Relaxed structures from a DFT study of iPrOH adsorbed on bare Pd(111)

They can include metastable forms and reference structures, such as a clean host or a free molecule. Learned potentials proposed many of the starting structures, and made any amorphous part.

A slab (C3H8OPd64), relaxed in r2SCAN+rVV10 with the first 32 atoms held:
76
Lattice="11.0037 0 0 -5.5019 9.5295 0 0 0 28" pbc="T T F"
Pd 0 1.589 5
Pd 2.751 1.589 5
Pd 5.503 1.589 5
Pd 8.254 1.589 5
Pd -1.375 3.971 5
Pd 1.375 3.971 5
Pd 4.127 3.971 5
Pd 6.878 3.971 5
Pd -2.751 6.354 5
Pd 0 6.354 5
Pd 2.751 6.354 5
Pd 5.503 6.354 5
Pd -4.127 8.736 5
Pd -1.375 8.736 5
Pd 1.375 8.736 5
Pd 4.127 8.736 5
Pd 1.375 0.794 7.246
Pd 4.127 0.794 7.246
Pd 6.878 0.794 7.246
Pd 9.629 0.794 7.246
Pd 0 3.177 7.246
Pd 2.751 3.177 7.246
Pd 5.503 3.177 7.246
Pd 8.254 3.177 7.246
Pd -1.375 5.559 7.246
Pd 1.375 5.559 7.246
Pd 4.127 5.559 7.246
Pd 6.878 5.559 7.246
Pd -2.751 7.942 7.246
Pd 0 7.942 7.246
Pd 2.751 7.942 7.246
Pd 5.503 7.942 7.246
Pd 5.507 -0.001 9.478
Pd -1.37 2.381 9.477
Pd 1.378 2.382 9.479
Pd 4.13 2.38 9.48
Pd 6.882 2.38 9.481
Pd -2.748 4.761 9.477
Pd 0.005 4.771 9.492
Pd 2.757 4.762 9.478
Pd 5.506 4.764 9.48
Pd -4.123 7.147 9.477
Pd -1.365 7.141 9.491
Pd 1.371 7.138 9.496
Pd 4.129 7.146 9.478
Pd -5.498 9.527 9.481
Pd -2.75 9.527 9.476
Pd 2.756 9.525 9.477
Pd 0.016 1.571 11.739
Pd 2.768 1.576 11.74
Pd 5.517 1.581 11.739
Pd 8.267 1.575 11.736
Pd -1.37 3.946 11.73
Pd 1.403 3.945 11.732
Pd 4.148 3.959 11.739
Pd 6.889 3.96 11.738
Pd -2.75 6.346 11.728
Pd 2.786 6.346 11.732
Pd 5.52 6.344 11.741
Pd -4.111 8.726 11.744
Pd -1.368 8.74 11.725
Pd 1.399 8.739 11.732
Pd 4.146 8.727 11.74
Pd 0.024 6.343 11.792
H -1.03 3.952 13.955
H 1.44 4.399 13.975
O -0.151 6.566 14.069
H -1.04 6.948 14.109
C -1.145 4.49 14.914
C 1.341 4.929 14.939
H -2.136 4.952 14.929
H 2.104 5.707 14.976
C -0.043 5.515 15.067
H -1.097 3.748 15.713
H 1.525 4.206 15.735
H -0.138 6.015 16.04

A slab (C3H8OPd64), relaxed in r2SCAN+rVV10 with the first 32 atoms held:
76
Lattice="11.0037 0 0 -5.5019 9.5295 0 0 0 28" pbc="T T F"
Pd 0 1.589 5
Pd 2.751 1.589 5
Pd 5.503 1.589 5
Pd 8.254 1.589 5
Pd -1.375 3.971 5
Pd 1.375 3.971 5
Pd 4.127 3.971 5
Pd 6.878 3.971 5
Pd -2.751 6.354 5
Pd 0 6.354 5
Pd 2.751 6.354 5
Pd 5.503 6.354 5
Pd -4.127 8.736 5
Pd -1.375 8.736 5
Pd 1.375 8.736 5
Pd 4.127 8.736 5
Pd 1.375 0.794 7.246
Pd 4.127 0.794 7.246
Pd 6.878 0.794 7.246
Pd 9.629 0.794 7.246
Pd 0 3.177 7.246
Pd 2.751 3.177 7.246
Pd 5.503 3.177 7.246
Pd 8.254 3.177 7.246
Pd -1.375 5.559 7.246
Pd 1.375 5.559 7.246
Pd 4.127 5.559 7.246
Pd 6.878 5.559 7.246
Pd -2.751 7.942 7.246
Pd 0 7.942 7.246
Pd 2.751 7.942 7.246
Pd 5.503 7.942 7.246
Pd 0.003 0 9.476
Pd -1.371 2.38 9.48
Pd 1.378 2.38 9.477
Pd 4.132 2.382 9.477
Pd 6.881 2.378 9.477
Pd -2.744 4.763 9.477
Pd 0.003 4.763 9.479
Pd 2.754 4.762 9.479
Pd 5.507 4.763 9.481
Pd -4.123 7.143 9.478
Pd 1.382 7.144 9.477
Pd 4.131 7.146 9.48
Pd -1.37 7.157 9.496
Pd -2.74 9.524 9.491
Pd -0.003 9.522 9.492
Pd 2.753 9.528 9.479
Pd 0.016 1.58 11.744
Pd 2.758 1.591 11.728
Pd 5.526 1.595 11.73
Pd 8.276 1.583 11.738
Pd -1.358 3.958 11.74
Pd 1.393 3.959 11.742
Pd 4.141 3.966 11.738
Pd 6.896 3.965 11.735
Pd -2.742 6.331 11.732
Pd 0.024 6.326 11.731
Pd 2.772 6.34 11.739
Pd 5.516 6.343 11.739
Pd -4.126 8.727 11.725
Pd 1.412 8.725 11.732
Pd 4.146 8.727 11.74
Pd -1.354 8.719 11.792
H 5.779 1.232 13.947
H 1.015 8.36 13.976
O -1.638 8.781 14.069
H -2.386 9.396 14.106
C 5.251 1.091 14.907
H 4.386 1.759 14.924
C 0.5 8.21 14.941
H 0.158 7.175 14.984
C -0.655 9.171 15.066
H 5.935 1.39 15.704
H 1.227 8.381 15.736
H -1.144 9.029 16.039

A slab (C3H8OPd64), relaxed in r2SCAN+rVV10 with the first 32 atoms held:
76
Lattice="11.0037 0 0 -5.5019 9.5295 0 0 0 28" pbc="T T F"
Pd 0 1.589 5
Pd 2.751 1.589 5
Pd 5.503 1.589 5
Pd 8.254 1.589 5
Pd -1.375 3.971 5
Pd 1.375 3.971 5
Pd 4.127 3.971 5
Pd 6.878 3.971 5
Pd -2.751 6.354 5
Pd 0 6.354 5
Pd 2.751 6.354 5
Pd 5.503 6.354 5
Pd -4.127 8.736 5
Pd -1.375 8.736 5
Pd 1.375 8.736 5
Pd 4.127 8.736 5
Pd 1.375 0.794 7.246
Pd 4.127 0.794 7.246
Pd 6.878 0.794 7.246
Pd 9.629 0.794 7.246
Pd 0 3.177 7.246
Pd 2.751 3.177 7.246
Pd 5.503 3.177 7.246
Pd 8.254 3.177 7.246
Pd -1.375 5.559 7.246
Pd 1.375 5.559 7.246
Pd 4.127 5.559 7.246
Pd 6.878 5.559 7.246
Pd -2.751 7.942 7.246
Pd 0 7.942 7.246
Pd 2.751 7.942 7.246
Pd 5.503 7.942 7.246
Pd -0.001 0.003 9.479
Pd 2.754 0.002 9.478
Pd -1.374 2.382 9.477
Pd 1.377 2.383 9.481
Pd 4.129 2.382 9.479
Pd 6.879 2.385 9.477
Pd -2.748 4.765 9.48
Pd 0.003 4.765 9.477
Pd 2.751 4.764 9.476
Pd 5.502 4.766 9.48
Pd -4.125 7.149 9.48
Pd -1.375 7.147 9.476
Pd 4.13 7.149 9.478
Pd 1.377 7.156 9.491
Pd 0.009 9.527 9.493
Pd 2.743 9.525 9.496
Pd 0.012 1.589 11.741
Pd 2.754 1.59 11.74
Pd 5.502 1.605 11.732
Pd 8.274 1.602 11.73
Pd -1.363 3.97 11.739
Pd 1.386 3.968 11.743
Pd 4.134 3.973 11.739
Pd 6.889 3.975 11.737
Pd -2.744 6.347 11.737
Pd 0.005 6.337 11.729
Pd 2.768 6.337 11.727
Pd 5.513 6.35 11.74
Pd -4.121 8.733 11.738
Pd -1.385 8.732 11.729
Pd 4.149 8.733 11.733
Pd 1.385 8.741 11.792
H 5.575 1.249 13.968
H -1.22 8.629 13.977
H 1.584 7.557 14.126
O 1.536 8.522 14.072
C 6.049 0.979 14.929
C -0.75 8.344 14.936
H 7.048 1.415 14.952
H -0.673 7.254 14.961
C 0.601 9.008 15.072
H 5.446 1.418 15.726
H -1.419 8.662 15.739
H 1.042 8.752 16.044

A slab (C3H8OPd64), relaxed in r2SCAN+rVV10 with the first 32 atoms held:
76
Lattice="11.0037 0 0 -5.5019 9.5295 0 0 0 28" pbc="T T F"
Pd 0 1.589 5
Pd 2.751 1.589 5
Pd 5.503 1.589 5
Pd 8.254 1.589 5
Pd -1.375 3.971 5
Pd 1.375 3.971 5
Pd 4.127 3.971 5
Pd 6.878 3.971 5
Pd -2.751 6.354 5
Pd 0 6.354 5
Pd 2.751 6.354 5
Pd 5.503 6.354 5
Pd -4.127 8.736 5
Pd -1.375 8.736 5
Pd 1.375 8.736 5
Pd 4.127 8.736 5
Pd 1.375 0.794 7.246
Pd 4.127 0.794 7.246
Pd 6.878 0.794 7.246
Pd 9.629 0.794 7.246
Pd 0 3.177 7.246
Pd 2.751 3.177 7.246
Pd 5.503 3.177 7.246
Pd 8.254 3.177 7.246
Pd -1.375 5.559 7.246
Pd 1.375 5.559 7.246
Pd 4.127 5.559 7.246
Pd 6.878 5.559 7.246
Pd -2.751 7.942 7.246
Pd 0 7.942 7.246
Pd 2.751 7.942 7.246
Pd 5.503 7.942 7.246
Pd 0.001 0.003 9.479
Pd 2.753 0.004 9.477
Pd -1.372 2.383 9.477
Pd 1.379 2.384 9.481
Pd 4.13 2.383 9.478
Pd 6.882 2.386 9.478
Pd -2.746 4.766 9.48
Pd 0.006 4.764 9.475
Pd 2.753 4.765 9.477
Pd 5.505 4.767 9.48
Pd -4.123 7.149 9.481
Pd -1.374 7.148 9.476
Pd 4.132 7.149 9.48
Pd 1.38 7.155 9.489
Pd 0.01 9.528 9.491
Pd 2.745 9.526 9.499
Pd 0.019 1.59 11.74
Pd 2.762 1.591 11.74
Pd 5.511 1.609 11.728
Pd 8.281 1.606 11.734
Pd -1.357 3.972 11.738
Pd 1.391 3.969 11.742
Pd 4.139 3.975 11.739
Pd 6.894 3.978 11.738
Pd -2.738 6.35 11.74
Pd 0.009 6.337 11.726
Pd 2.773 6.34 11.73
Pd 5.518 6.352 11.741
Pd -4.112 8.735 11.74
Pd -1.38 8.732 11.726
Pd 4.159 8.735 11.738
Pd 1.402 8.744 11.783
H 5.867 1.398 14.022
H -0.793 8.723 14.005
H 1.311 7.53 14.054
O 1.274 8.499 14.051
C 0.043 8.911 14.709
C 5.666 0.862 14.964
H 4.735 1.253 15.376
H 6.486 1.071 15.654
H -0.23 7.023 15.718
C -0.156 8.086 15.96
H -1.081 8.378 16.457
H 0.676 8.235 16.652

A slab (C3H8OPd64), relaxed in r2SCAN+rVV10 with the first 32 atoms held:
76
Lattice="11.0037 0 0 -5.5019 9.5295 0 0 0 28" pbc="T T F"
Pd 0 1.589 5
Pd 2.751 1.589 5
Pd 5.503 1.589 5
Pd 8.254 1.589 5
Pd -1.375 3.971 5
Pd 1.375 3.971 5
Pd 4.127 3.971 5
Pd 6.878 3.971 5
Pd -2.751 6.354 5
Pd 0 6.354 5
Pd 2.751 6.354 5
Pd 5.503 6.354 5
Pd -4.127 8.736 5
Pd -1.375 8.736 5
Pd 1.375 8.736 5
Pd 4.127 8.736 5
Pd 1.375 0.794 7.246
Pd 4.127 0.794 7.246
Pd 6.878 0.794 7.246
Pd 9.629 0.794 7.246
Pd 0 3.177 7.246
Pd 2.751 3.177 7.246
Pd 5.503 3.177 7.246
Pd 8.254 3.177 7.246
Pd -1.375 5.559 7.246
Pd 1.375 5.559 7.246
Pd 4.127 5.559 7.246
Pd 6.878 5.559 7.246
Pd -2.751 7.942 7.246
Pd 0 7.942 7.246
Pd 2.751 7.942 7.246
Pd 5.503 7.942 7.246
Pd -1.373 2.377 9.48
Pd 1.38 2.391 9.5
Pd 4.131 2.377 9.479
Pd 6.881 2.38 9.481
Pd -2.748 4.764 9.477
Pd 0.008 4.759 9.49
Pd 2.749 4.758 9.489
Pd 5.504 4.762 9.478
Pd -4.122 7.144 9.48
Pd -1.375 7.144 9.476
Pd 1.379 7.147 9.476
Pd 4.132 7.144 9.475
Pd -5.496 9.528 9.478
Pd -2.749 9.528 9.479
Pd 0.002 9.526 9.48
Pd 2.755 9.527 9.482
Pd 0.006 1.56 11.736
Pd 2.773 1.558 11.737
Pd 5.521 1.572 11.741
Pd 8.265 1.576 11.741
Pd -1.375 3.959 11.73
Pd 4.161 3.954 11.728
Pd 6.896 3.959 11.74
Pd -2.737 6.342 11.743
Pd 5.522 6.343 11.739
Pd 0.003 6.355 11.724
Pd 2.773 6.361 11.723
Pd -4.111 8.719 11.739
Pd -1.361 8.722 11.741
Pd 1.389 8.728 11.74
Pd 4.143 8.725 11.738
Pd 1.392 3.943 11.782
H 2.517 5.881 13.932
H 0.409 4.69 14.046
H 3.804 3.75 14.053
O 1.26 4.226 14.056
C 2.245 5.1 14.674
C 3.454 4.25 14.97
H 4.27 4.87 15.344
H 0.767 6.359 15.615
H 3.216 3.479 15.706
C 1.639 5.76 15.892
H 2.366 6.428 16.355
H 1.336 5.008 16.624

A slab (C3H8OPd64), relaxed in rev-vdW-DF2 with the first 32 atoms held:
76
Lattice="11.0752 0 0 -5.5376 9.5914 0 0 0 28.182" pbc="T T F"
Pd 0 1.599 5.033
Pd 2.769 1.599 5.033
Pd 5.539 1.599 5.033
Pd 8.308 1.599 5.033
Pd -1.384 3.997 5.033
Pd 1.384 3.997 5.033
Pd 4.154 3.997 5.033
Pd 6.923 3.997 5.033
Pd -2.769 6.395 5.033
Pd 0 6.395 5.033
Pd 2.769 6.395 5.033
Pd 5.539 6.395 5.033
Pd -4.154 8.793 5.033
Pd -1.384 8.793 5.033
Pd 1.384 8.793 5.033
Pd 4.154 8.793 5.033
Pd 1.384 0.799 7.293
Pd 4.154 0.799 7.293
Pd 6.923 0.799 7.293
Pd 9.692 0.799 7.293
Pd 0 3.198 7.293
Pd 2.769 3.198 7.293
Pd 5.539 3.198 7.293
Pd 8.308 3.198 7.293
Pd -1.384 5.595 7.293
Pd 1.384 5.595 7.293
Pd 4.154 5.595 7.293
Pd 6.923 5.595 7.293
Pd -2.769 7.994 7.293
Pd 0 7.994 7.293
Pd 2.769 7.994 7.293
Pd 5.539 7.994 7.293
Pd -0.001 0 9.541
Pd 2.765 0 9.536
Pd 5.538 0.002 9.537
Pd -1.384 2.399 9.537
Pd 1.382 2.4 9.538
Pd 4.151 2.398 9.54
Pd 6.922 2.398 9.54
Pd 2.769 4.795 9.537
Pd 5.537 4.798 9.539
Pd 8.304 4.795 9.536
Pd -4.154 7.196 9.538
Pd 4.152 7.195 9.537
Pd 2.769 9.59 9.537
Pd 0 4.806 9.551
Pd -1.378 7.189 9.552
Pd 1.375 7.188 9.554
Pd 0.006 1.588 11.81
Pd 2.776 1.592 11.811
Pd 5.543 1.596 11.81
Pd 8.311 1.591 11.807
Pd -1.388 3.978 11.8
Pd 1.399 3.977 11.802
Pd 4.163 3.991 11.809
Pd 6.924 3.992 11.808
Pd -2.775 6.393 11.799
Pd 2.791 6.392 11.8
Pd 5.545 6.391 11.812
Pd -4.148 8.788 11.815
Pd -1.387 8.801 11.796
Pd 1.396 8.8 11.801
Pd 4.162 8.789 11.81
Pd 0.012 6.386 11.871
H -1.261 4.147 14.101
H 1.285 4.332 14.105
O -0.093 6.646 14.191
H -0.943 7.128 14.237
C -1.292 4.685 15.074
C 1.237 4.869 15.077
H -2.237 5.247 15.123
H 2.082 5.569 15.123
C -0.085 5.595 15.205
H -1.296 3.929 15.874
H 1.344 4.122 15.877
H -0.12 6.118 16.18

A slab (C3H8OPd64), relaxed in vdW-DF2 with the first 32 atoms held:
76
Lattice="11.5682 0 0 -5.7841 10.0183 0 0 0 29.4364" pbc="T T F"
Pd 0 1.671 5.257
Pd 2.892 1.671 5.257
Pd 5.785 1.671 5.257
Pd 8.677 1.671 5.257
Pd -1.446 4.175 5.257
Pd 1.445 4.175 5.257
Pd 4.339 4.175 5.257
Pd 7.231 4.175 5.257
Pd -2.892 6.68 5.257
Pd 0 6.68 5.257
Pd 2.892 6.68 5.257
Pd 5.785 6.68 5.257
Pd -4.339 9.184 5.257
Pd -1.446 9.184 5.257
Pd 1.445 9.184 5.257
Pd 4.339 9.184 5.257
Pd 1.445 0.835 7.618
Pd 4.339 0.835 7.618
Pd 7.231 0.835 7.618
Pd 10.123 0.835 7.618
Pd 0 3.34 7.618
Pd 2.892 3.34 7.618
Pd 5.785 3.34 7.618
Pd 8.677 3.34 7.618
Pd -1.446 5.844 7.618
Pd 1.445 5.844 7.618
Pd 4.339 5.844 7.618
Pd 7.231 5.844 7.618
Pd -2.892 8.349 7.618
Pd 0 8.349 7.618
Pd 2.892 8.349 7.618
Pd 5.785 8.349 7.618
Pd 0 -0.001 9.963
Pd 2.89 -0.001 9.957
Pd 5.785 0.001 9.959
Pd -1.444 2.504 9.958
Pd 1.444 2.506 9.959
Pd 4.337 2.503 9.962
Pd 7.231 2.504 9.963
Pd 0.002 5.021 9.977
Pd 2.894 5.008 9.959
Pd 5.784 5.011 9.961
Pd 8.675 5.008 9.957
Pd -4.337 7.515 9.958
Pd -1.436 7.508 9.978
Pd 1.436 7.506 9.979
Pd 4.337 7.515 9.959
Pd 2.893 10.016 9.959
Pd 0.009 1.657 12.332
Pd 2.902 1.66 12.333
Pd 5.792 1.666 12.333
Pd 8.684 1.661 12.33
Pd -1.449 4.149 12.314
Pd 1.466 4.148 12.32
Pd 4.352 4.165 12.333
Pd 7.234 4.167 12.331
Pd -2.901 6.675 12.318
Pd 2.921 6.674 12.321
Pd 5.795 6.673 12.334
Pd -4.33 9.178 12.336
Pd -1.448 9.193 12.319
Pd 1.463 9.191 12.321
Pd 4.351 9.178 12.333
Pd 0.014 6.666 12.397
H -1.335 4.487 14.886
H 1.257 4.58 14.871
O -0.051 6.954 14.851
H -0.843 7.515 14.936
C -1.333 5.053 15.826
C 1.225 5.142 15.813
H 2.086 5.813 15.841
H -2.243 5.657 15.863
C -0.079 5.926 15.926
H 1.306 4.428 16.635
H -1.363 4.34 16.655
H -0.09 6.482 16.87
